Computed values

## Rb2SnCl6 (space group Fm-3m), holes
HSE06 + spin-orbit coupling results
Seebeck coefficient α for a doping density of 1e+18/cm³ at 600 K: 787 μV/K
Seebeck coefficient α for a doping density of 1e+19/cm³ at 600 K: 588 μV/K
Seebeck coefficient α for a doping density of 1e+20/cm³ at 600 K: 390 μV/K
Seebeck coefficient α for a doping density of 1e+21/cm³ at 600 K: 194 μV/K

## Al5O3N3 (space group Pmm2, orthorhombic), hole carriers
HSE06 + spin-orbit coupling results
Seebeck coefficient α for a doping density of 1e+18/cm³ at 600 K: 757 μV/K
Seebeck coefficient α for a doping density of 1e+19/cm³ at 600 K: 559 μV/K
Seebeck coefficient α for a doping density of 1e+20/cm³ at 600 K: 359 μV/K
Seebeck coefficient α for a doping density of 1e+21/cm³ at 600 K: 152 μV/K

## Zn2SiS4 (space group I-42m, tetragonal), hole carriers
r2SCAN + spin-orbit coupling results
Seebeck coefficient α for a doping density of 1e+18/cm³ at 600 K: 712 μV/K
Seebeck coefficient α for a doping density of 1e+19/cm³ at 600 K: 514 μV/K
Seebeck coefficient α for a doping density of 1e+20/cm³ at 600 K: 324 μV/K
Seebeck coefficient α for a doping density of 1e+21/cm³ at 600 K: 166 μV/K

## Ni3Ca4C5 (space group C2/m, monoclinic), conduction-band electrons
r2SCAN + spin-orbit coupling results
remark: The undoped crystal's own electrons and holes change the coefficient by 10 μV/K or more up to 10²¹ per cm³ at 300 K, up to 10²¹ at 600 K and up to 10²¹ at 900 K, and the second set's often at heavier doping and lower temperature too. Those values hang on the overlap, and on giving electrons and holes the same relaxation time. r2SCAN can close a real gap. HSE06 gives these bands no gap
Seebeck coefficient α for a doping density of 1e+18/cm³ at 600 K: -12 μV/K
Seebeck coefficient α for a doping density of 1e+19/cm³ at 600 K: -12 μV/K
Seebeck coefficient α for a doping density of 1e+20/cm³ at 600 K: -13 μV/K
Seebeck coefficient α for a doping density of 1e+21/cm³ at 600 K: -16 μV/K

## Ba5B4O10F2 (space group C2/c, monoclinic), conduction-band electrons
r2SCAN + spin-orbit coupling results
Seebeck coefficient α for a doping density of 1e+18/cm³ at 600 K: -632 μV/K
Seebeck coefficient α for a doping density of 1e+19/cm³ at 600 K: -435 μV/K
Seebeck coefficient α for a doping density of 1e+20/cm³ at 600 K: -243 μV/K
Seebeck coefficient α for a doping density of 1e+21/cm³ at 600 K: -59 μV/K

## AgInO5Se (space group C2/c, monoclinic), hole carriers
r2SCAN + spin-orbit coupling results
remark: The undoped crystal's own electrons and holes change the coefficient by 10 μV/K or more up to 10¹⁹ per cm³ at 900 K, and the second set's often at heavier doping and lower temperature too. Those values, of which some even have their sign reversed, hang on the gap, and on giving electrons and holes the same relaxation time. r2SCAN usually makes a gap too narrow. HSE06 gives these bands a gap of 2.26 eV
Seebeck coefficient α for a doping density of 1e+18/cm³ at 600 K: 753 μV/K
Seebeck coefficient α for a doping density of 1e+19/cm³ at 600 K: 555 μV/K
Seebeck coefficient α for a doping density of 1e+20/cm³ at 600 K: 358 μV/K
Seebeck coefficient α for a doping density of 1e+21/cm³ at 600 K: 171 μV/K

## TiBaN2 (space group P4/nmm, tetragonal), conduction-band electrons
HSE06 + spin-orbit coupling results
Seebeck coefficient α for a doping density of 1e+18/cm³ at 600 K: -523 μV/K
Seebeck coefficient α for a doping density of 1e+19/cm³ at 600 K: -325 μV/K
Seebeck coefficient α for a doping density of 1e+20/cm³ at 600 K: -131 μV/K

## Mo2ScAgO8 (space group P-3m1, trigonal), hole carriers
r2SCAN + spin-orbit coupling results
remark: The holes are so heavy that they may hop rather than move in bands, which the calculation assumes
Seebeck coefficient α for a doping density of 1e+18/cm³ at 600 K: 858 μV/K
Seebeck coefficient α for a doping density of 1e+19/cm³ at 600 K: 659 μV/K
Seebeck coefficient α for a doping density of 1e+20/cm³ at 600 K: 461 μV/K
Seebeck coefficient α for a doping density of 1e+21/cm³ at 600 K: 260 μV/K

## monoclinic Cu2SiS3, hole carriers
HSE06 + spin-orbit coupling results
Seebeck coefficient α for a doping density of 1e+18/cm³ at 600 K: 710 μV/K
Seebeck coefficient α for a doping density of 1e+19/cm³ at 600 K: 512 μV/K
Seebeck coefficient α for a doping density of 1e+20/cm³ at 600 K: 317 μV/K
Seebeck coefficient α for a doping density of 1e+21/cm³ at 600 K: 143 μV/K

## orthorhombic zinc monoantimonide (space group Pbca, orthorhombic), conduction-band electrons
r2SCAN + spin-orbit coupling results
remark: The undoped crystal's own electrons and holes change the coefficient by 10 μV/K or more up to 10¹⁹ per cm³ at 600 K and up to 10¹⁹ at 900 K, and the second set's often at heavier doping and lower temperature too. Those values hang on the gap, and on giving electrons and holes the same relaxation time. r2SCAN usually makes a gap too narrow. HSE06 gives these bands a gap of 0.57 eV
Seebeck coefficient α for a doping density of 1e+18/cm³ at 600 K: -254 μV/K
Seebeck coefficient α for a doping density of 1e+19/cm³ at 600 K: -347 μV/K
Seebeck coefficient α for a doping density of 1e+20/cm³ at 600 K: -180 μV/K
Seebeck coefficient α for a doping density of 1e+21/cm³ at 600 K: -84 μV/K

## sodium iodate (NaIO3) (space group Pnma, orthorhombic), conduction-band electrons
r2SCAN + spin-orbit coupling results
Seebeck coefficient α for a doping density of 1e+18/cm³ at 600 K: -696 μV/K
Seebeck coefficient α for a doping density of 1e+19/cm³ at 600 K: -498 μV/K
Seebeck coefficient α for a doping density of 1e+20/cm³ at 600 K: -302 μV/K
Seebeck coefficient α for a doping density of 1e+21/cm³ at 600 K: -125 μV/K

## Bi2TiO5 (space group Cmc21), holes
HSE06 + spin-orbit coupling results
Seebeck coefficient α for a doping density of 1e+18/cm³ at 600 K: 758 μV/K
Seebeck coefficient α for a doping density of 1e+19/cm³ at 600 K: 560 μV/K
Seebeck coefficient α for a doping density of 1e+20/cm³ at 600 K: 364 μV/K
Seebeck coefficient α for a doping density of 1e+21/cm³ at 600 K: 182 μV/K

## C8HCsN4O2 (space group P-1, triclinic), conduction-band electrons
HSE06 + spin-orbit coupling results
remark: The electrons are so heavy that they may hop rather than move in bands, which the calculation assumes
Seebeck coefficient α for a doping density of 1e+18/cm³ at 600 K: -769 μV/K
Seebeck coefficient α for a doping density of 1e+19/cm³ at 600 K: -570 μV/K
Seebeck coefficient α for a doping density of 1e+20/cm³ at 600 K: -372 μV/K
Seebeck coefficient α for a doping density of 1e+21/cm³ at 600 K: -173 μV/K

## SrBr2·H2O (space group Pnma), holes
HSE06 + spin-orbit coupling results
Seebeck coefficient α for a doping density of 1e+18/cm³ at 600 K: 653 μV/K
Seebeck coefficient α for a doping density of 1e+19/cm³ at 600 K: 456 μV/K
Seebeck coefficient α for a doping density of 1e+20/cm³ at 600 K: 264 μV/K
Seebeck coefficient α for a doping density of 1e+21/cm³ at 600 K: 109 μV/K

## tin monosulfide (SnS) (space group Cmcm, orthorhombic), conduction-band electrons
r2SCAN + spin-orbit coupling results
remark: The undoped crystal's own electrons and holes change the coefficient by 10 μV/K or more up to 10¹⁸ per cm³ at 900 K, and the second set's often at heavier doping and lower temperature too. Those values hang on the gap, and on giving electrons and holes the same relaxation time. r2SCAN usually makes a gap too narrow. HSE06 gives these bands a gap of 1.31 eV
Seebeck coefficient α for a doping density of 1e+18/cm³ at 600 K: -548 μV/K
Seebeck coefficient α for a doping density of 1e+19/cm³ at 600 K: -352 μV/K
Seebeck coefficient α for a doping density of 1e+20/cm³ at 600 K: -167 μV/K
Seebeck coefficient α for a doping density of 1e+21/cm³ at 600 K: -58 μV/K

## KH4C2PO6 (space group P21), electrons
HSE06 + spin-orbit coupling results
remark: The electrons are so heavy that they may hop rather than move in bands, which the calculation assumes
Seebeck coefficient α for a doping density of 1e+18/cm³ at 600 K: -788 μV/K
Seebeck coefficient α for a doping density of 1e+19/cm³ at 600 K: -589 μV/K
Seebeck coefficient α for a doping density of 1e+20/cm³ at 600 K: -391 μV/K
Seebeck coefficient α for a doping density of 1e+21/cm³ at 600 K: -190 μV/K